Simulation summary

r2SCAN meta-GGA predicts that YSeF in P4/nmm (remark: without LO-TO splitting) has a highest Γ-point phonon frequency of 315 cm-1.

GGA-PBEsol gives Zn3Se2Te in P3m1 a formation energy from the elements of -0.55 eV atom⁻¹.

GGA-PBEsol predicts that Sr3BeN2O in P4/mmm has a formation energy from the elements of -1.45 eV atom⁻¹.

PET-MAD-S 1.6 (machine-learned potential) gives Ga2AlAs3 in P-3m1 an atomic volume of 18.7 Å3/atom.

HSE06 hybrid DFT gives TiAl2Si2 in P-3m1 an electronic density of states near the Fermi level (within about 0.2 eV) of 0.193 states/eV per atom.

GGA-PBEsol predicts that BeSe in P63/mmc has a bulk modulus B0 of 96 GPa. In experiments on BeSe (zincblende, F-43m), the bulk modulus is 92 GPa.

GGA-PBEsol predicts that Co2RhAl3 in Cmmm has an electronic density of states near the Fermi level (within about 0.2 eV) of 0.413 states/eV per atom.

PBEsol+DMFT predicts that HfTi2SiC4 in P3m1 ((0001) in-plane biaxial strain of +1.6%) has a largest persistent d-electron local moment in the paramagnet of 0.033 μ_B and a largest instantaneous d-shell moment m_inst of 1.476 μ_B.

SCAN predicts that Rb2HgZnF6 in Fm-3m has a theoretical minimum direct band gap of 2.117 eV.

PET-OMat-S (machine-learned potential) gives MgPb2SnSe4 in C2/m a frequency of the lowest Γ-point optical mode (negative values denote imaginary frequencies) of 44.35 cm-1.

GGA-PBEsol predicts that HfW2NbSi4 in Pmm2 has a frequency of the lowest Γ-point optical mode (negative values denote imaginary frequencies) of 41.52 cm-1.

r2SCAN meta-GGA predicts that LiTiRuBi in F-43m has a reciprocal of the direction-averaged inverse hole effective mass of 0.732 m₀.

r2SCAN+D3(BJ)-ATM predicts that Cd3BeS2Se2 in R3m has a reciprocal of the direction-averaged inverse hole effective mass of 0.398 m₀.

r2SCAN meta-GGA predicts that V3W5 in Im-3m ((110) in-plane biaxial strain of -0.75%) has a density ρ of 15.12 g/cm³, an average nearest-neighbour interatomic distance of 2.661 Å, a distance from tungsten to the closest atom in its first coordination shell of 2.661 Å, a longest W bond length in the first coordination shell of 2.688 Å and a strain component in the direction normal to (110) of 0.769 %.

AM05 predicts that VInO3 in R-3 has a maximum spin magnetic moment on a single atom of 1.798 μ_B.

DD-r2SCANH predicts that MgZn3Se3Te in Amm2 ((001) in-plane biaxial strain of -3%) has a theoretical minimum direct band gap of 2.567 eV.